{"formula": "tetragonal Al2Cu", "sg": "No. 140", "case": "Cl-O complex (off-center substitutional Cl at the Al site, interstitial O), θ phase, 96-atom host supercell, pair separation 2.80 Å, 1 common host neighbor, Cl coordinated by 3 Al and O by 3 Al", "xc": "PBEsol on rescaled r2SCAN geometries", "remark": "not checked against measurements; the lone Cl has another site of nearly the same energy; may include binding to the vacancy beside Cl; may not be converged with the k-mesh", "binding energy (positive for attraction) [eV]": -0.041}